When a Si-on-Hf antisite adjacent to F replacing O in hafnon (HfSiO4) (spin-1/2 center with charge +2 and roughly C1 symmetry) is calculated with hybrid DFT (HSE06), the net spin magnetization summed over all F sites is 0.00 electrons, the net spin magnetization summed over all Hf sites is -0.01 electrons, the net spin magnetization summed over all O sites is 1.03 electrons and the net spin magnetization summed over all Si sites is -0.02 electrons.
When an O atom (bonded to 4 In; 2.75 Å from the defect) at interstitial H (charge -1; as a hydroxyl; nearest metals Zn at 2.2 Å, In at 2.3 Å, In at 2.6 Å, In at 2.8 Å and In at 3.4 Å) in a-InZnO (In:Zn = 5:1) is calculated with DFT (r2SCAN) (remark: not checked against measurements; a learned potential made the glass; it may ionize in a larger cell; metals trap two of the electrons, and in HSE06 such forms are almost never as stable as charge +1; without the cell's charged background, about 0.2 eV higher per unit of positive charge; with the core hole its sign may differ), the O 1s binding energy shift without final-state effects, relative to the O average in the defect-free film is 0.14 eV and the initial-state O 1s core-level shift (CLS) from the same atom's binding energy in the pristine structure is 0.08 eV.
When anatase TiO2 with 1 Y for Ti and 1 V for Ti in 16 formula units (lowest arrangement found, stress-free, space group P1, the ideal anatase cell's axes a ≤ b) is calculated with r2SCAN+rVV10 (remark: not checked against measurements; the cell is polar, so this may be a frozen ferroelectric's response; includes local shifts around the defects), the ionic contribution to the polarization based on formal charges is 6.5 μC/cm².
When antipolar orthorhombic (Pbca) ZrO2 with La on 3.12% of the cation sites and Cl on 1.56% of the anion sites (stress-free, one quasi-random Zr31LaO63Cl cell) is calculated with DFT (r2SCAN) (remark: not checked against measurements), the shortest edge length of the pseudo-cubic unit cell is 5.077 Å, the intermediate pseudocubic lattice parameter is 5.131 Å and the longest cell edge in the pseudocubic setting is 5.302 Å.
We ran PBEsol + non-self-consistent spin-orbit coupling on rescaled r2SCAN geometries on a freestanding 1.22-nm-thick (101)-oriented thin film of Al3Zr (space group I4/mmm) (D0₂₃ structure, symmetric Al-terminated slab of 25 layers, cut 0.49 Å above the next Al atomic plane) and found that its N(EF) is 0.678 states/(eV atom).
We ran ωB97M-V/C-PCM//B3LYP-D4 on F⁻-mediated splitting of SiF3-NHBH2 (SiBN model cluster) at its Si–N bond under aqueous conditions (3 additional explicit H₂O, etchant at 1 mol L⁻¹, associative reaction path) (remark: this method missed its lab check; the change with temperature is unreliable; ωB97M-V's Si-N barriers are far below those from measured etch rates) and found that its per-bond log10 TST rate (rate in s⁻¹) for 1 M etchant at T = 80 °C is 0.9.
When an adsorbed Zn3 cluster on the basal plane of monolayer 1T-HfS2 (non-reacted adsorption configuration) is calculated with r2SCAN+rVV10 (remark: this method missed its lab check; the flat form isn't level), the ΔE(upright or heaped − flat-lying) is 0.87 eV.
We ran r2SCAN-D4//ωB97X-D3(BJ) on the gas-phase ligand exchange TaH3Cp2 + AlH3 → TaH4Cp + AlH2Cp (remark: not checked against measurements; part of the path wasn't followed, so the barrier may be higher) and found that its H(TS) − ΣH(isolated starting reactants) at 298 K for step 1 of 2 on the singlet path is 18.2 kJ/mol.
When a slab model of the tetragonal ZrO2 (101) surface (P42/nmc, free-standing, 6 cation layers) (3.6 × 3.6 × 5.2 Å cell setting, bare surfaces, 1 Zr replaced by Ca in the topmost cation layer and 1 O removed from the slab per 45 Å² cell) is calculated with r2SCAN+rVV10 (remark: not checked against measurements; the k-mesh can miss a band edge), the ionisation energy I for the face near the dopant sites is 6.46 eV, the energy from the valence band maximum to the vacuum level at the far face is 6.99 eV, the electron affinity of the surface near the dopants is 2.35 eV, the depth of the conduction band minimum below the vacuum level of the far face is 2.89 eV and the calculated bandgap (counting any surface states) is 4.1 eV.
We ran PBE0-D3(BJ)/SMD//B3LYP-D4 with 12 explicit outer waters on C2H3N3 binding to [Fe(C2H3N3)(H2O)5]²⁺ in water (giving [Fe(C2H3N3)2(H2O)4]²⁺ + H2O) (ligand, in any protonation state: 1,2,4-triazole) (remark: the same calculation in ωB97M-V/SMD missed its lab check; the method's mean absolute error on like measurements is 3.3 log units) and found that its binding constant expressed as log10 K at 25 °C is -0.5.
We ran hybrid DFT (HSE06) on an N vacancy with added OH near the interface of Si3N4 on the polar faces of GaN (1.4 Å deep in GaN, interface 1, Ga-face (0001) GaN/Si3N4) (remark: one site in one model; shallow levels aren't counted; the passivant doesn't stay bonded at the defect; includes a wider rearrangement of the stack) and found that its stable charge state at the VBM of GaN is 2 e and its stable charge state at the CBM of GaN is 0.00 e.
When an S-decorated As vacancy near the Al2O3 interface on the As-terminated In0.5Ga0.5As(001) surface (1.1 Å beneath the top (001) surface of In0.5Ga0.5As, As-terminated, in contact with Al2O3, interface 1) is calculated with TASK (remark: one site in one model; one charge is only metastable; includes a wider rearrangement of the stack; its depth differs with its charge; the same calculation in HSE06 missed its lab check), the Fermi level position above the In0.5Ga0.5As VBM where the stable charge state changes between +1 and -1 is 1.30 eV.
When an O atom (neighbours Ga at 1.89 Å (which has 4 O), Ga at 1.97 Å (4 O), In at 2.20 Å (5 O); 1.97 Å from the defect) at an O vacancy (charge +2; the missing O was bonded to 1 In and 2 Ga; nearest metals Ga at 2.0 Å, In at 2.0 Å, Ga at 3.0 Å, Ga at 3.1 Å and Ga at 3.5 Å) in amorphous multicomponent oxide with In, Ga and Zn cations in a mole ratio of 2:3:1 is calculated with HSE06 ΔSCF on r2SCAN geometries (remark: not checked against measurements; a learned potential made the glass; without the cell's charged background, about 0.2 eV higher per unit of positive charge), the O 1s core-level binding energy shift relative to the O average in the defect-free film is 0.70 eV.
We ran rev-vdW-DF2 on r2SCAN+rVV10 geometries on the reaction Se-Se + H2 → Se-H + H-Se of one molecule with one Se-Se bond in GeSe2 glass (representative site, Se–Se bond 2.34 Å, attacked Se bound to 1 Se and 1 Ge, leaving Se bound to 1 Se and 1 Ge at 102° to the bond) (remark: not checked against measurements; a learned potential made the glass) and found that its encounter complex energy relative to the infinitely separated molecule and glass is 0.16 eV.
When an O atom (neighbours Ga at 1.86 Å (which has 4 O), Ga at 1.94 Å (5 O), Zn at 2.10 Å (4 O)) in a-GaZnO (Ga:Zn = 1:2) (quenched structure 6, no defects, broadening of 1 eV, energy axis shifted so the ZnO peak matches experiment) is calculated with r2SCAN with half a core hole (remark: not checked against measurements; a learned potential made the glass), the O K-edge XAS peak cross-section (1st of 3 peaks) is 1.18 Mb, the X-ray absorption cross-section σ at the 2nd of 3 O K-edge peaks is 1.10 Mb and the photoabsorption cross-section σ at the 3rd of 3 O K-edge peaks is 0.57 Mb.
When the ligand transfer F* + AlF(CH3)2 → CH3* + AlF2(CH3), which hands CH3 to a top Si atom (originally bonded to 3 O and 1 F) on alpha-cristobalite SiO2 (101) surface bearing 4.9 F per square nanometre (surface unit cell of 1.63 nm²) is calculated with transition-state theory on HSE06-D3(BJ)//r2SCAN+rVV10 (remark: r2SCAN+rVV10 missed its lab check on barriers; a higher saddle may lie on the way), the log10(rate/s⁻¹) per free site, from the gas at 1 Torr and 150 °C is -4.8, the log10(rate/s⁻¹) per free site, from the gas at 1 Torr and 250 °C is -4.0, the log10(rate/s⁻¹) per free site, from the gas at 1 Torr and 350 °C is -3.4, the base-10 logarithm of the forward rate constant in s⁻¹ at 150 °C, with the adsorbed state as the initial state is 0.6, the base-10 logarithm of the forward rate constant in s⁻¹ at 250 °C, with the adsorbed state as the initial state is 2.6 and the base-10 logarithm of the forward rate constant in s⁻¹ at 350 °C, with the adsorbed state as the initial state is 3.9.
When Sn replacing Ga adjacent to Li replacing Ga in β-Ga2O3 (space group C2/m) (charge -1, on the Ga site with 6 O at 1.94 to 2.07 Å, atom: Li with 6 O at 1.98 to 2.32 Å, part of the defect) is calculated with r2SCAN ΔSCF (remark: such values missed their lab check, which had only other elements), the ΔEB(Li 1s) relative to Li_Ga (q = -2) is 0.42 eV, the initial-state component of the Li 1s XPS chemical shift, referenced to lithium substituting for gallium in the -2 charge state is 0.43 eV and the final-state screening term in ΔEB(Li 1s) relative to Li_Ga(q = -2) is -0.01 eV.
We ran DFT-PBEsol on tetragonal (P42/nmc) Hf0.5Zr0.5O2 with Zn on 3.12% of the cation sites and compensating vacancies on 1.56% of the O sites (clamped to the polar phase's (111) plane at +2% biaxial strain, in its own lowest orientation, one quasi-random Zr16Hf15ZnO63 cell) (remark: not checked against measurements; the tetragonal cell is distorted, and is tetragonal only on average) and found that its shortest edge length of the pseudo-cubic unit cell is 5.080 Å, its intermediate pseudocubic lattice parameter is 5.102 Å and its longest cell edge in the pseudocubic setting is 5.200 Å.
When 4H-SiC (P63mc) with Be on 6.25% of the C sites (3.0×10²¹ cm⁻³) (periodic array of neutral dopants, site beside 4 Si (quasi-cubic), at the undoped r2SCAN lattice, site symmetry 3m, no spin-orbit coupling) is calculated with LAK on r2SCAN geometries (remark: not checked against measurements; another form is close in energy, and other methods may prefer it; the valence band edge is ill-defined), the calculated first moment of the minority-spin Be p-derived in-gap band, measured from the VBM is 0.73 eV, the calculated bottom of the Be p in-gap level in the minority-spin channel, referenced to the valence band maximum is 0.21 eV, the calculated upper edge of the minority-spin beryllium p level in the band gap above the valence-band maximum is 0.97 eV, the minority-spin in-gap Be p level occupation is 100 % and the fraction on the beryllium atom of the minority-spin Be p level in the gap is 29 %.
We ran DFT (r2SCAN) on decohesion at a (100) layer of germanium atoms substituting for molybdenum in Mo (space group Im-3m) (germanium sheet concentration 2.52/nm², equivalent to 1 in every 4 primitive planar cells, neutral supercell, split at an interlayer distance of 1.58 Å) (remark: r2SCAN probably overstates the clean faces' magnetism) and found that its rigid-body separation energy E_sep at a crack opening of 0.25 Å is 0.433 J m⁻², its rigid-body separation energy E_sep at a crack opening of 0.45 Å is 1.113 J m⁻², its rigid-body separation energy E_sep at a crack opening of 0.61 Å is 1.730 J m⁻², its rigid-body separation energy E_sep at a crack opening of 0.65 Å is 1.886 J m⁻², its rigid-body separation energy E_sep at a crack opening of 0.9 Å is 2.828 J m⁻² and its rigid-body separation energy E_sep at a crack opening of 1.4 Å is 4.345 J m⁻².
We ran DD-r2SCAN on Rh replacing Sn in cassiterite (SnO2) (lowest formation energy configuration for each q) (remark: not checked against measurements) and found that its V_rel (q = 0) is -4.7 Å3.
We ran HSE06 (relaxed in HSE06) on an O vacancy holding one H in amorphous In-Ga oxide (In:Ga = 2:1) (remark: a learned potential made the glass; not checked against measurements; in r2SCAN it would probably ionise first at some sites) and found that its σ of the lowest single-hop energy barrier over sites, metal-bound H → hydroxyl, charge +1 is 0.39 eV.
When interstitial C near SiO2 on the (0001)/(000-1) faces of 4H-SiC, model 3 (1.3 Å into the amorphous SiO2 from interface 1, the Si face, (0001), of 4H-SiC against SiO2, bonded to 1 O + 1 Si at charge +2, bonded to 1 O + 2 Si at charge -2) is calculated with hybrid DFT (HSE06) (remark: one site in one model), the net spin moment of the cell at charge 0 is 0.00 μ_B, the nearest-neighbor distance of the C atom, to O, charge state 0 is 1.209 Å and the IAO atomic charge of C for the defect in charge state 0 is -0.12 e.
We ran HISS on P on N's site in wurtzite AlN (space group P63mc) (net spin 1 μB at charge +1 and 0 μB at charge 0) (remark: from an extrapolated curve; such barriers missed their lab check, and real ones can be far lower) and found that its classical hole-capture energy barrier from the crossing of the configuration-coordinate curves, initial charge 0 is 0.10 eV.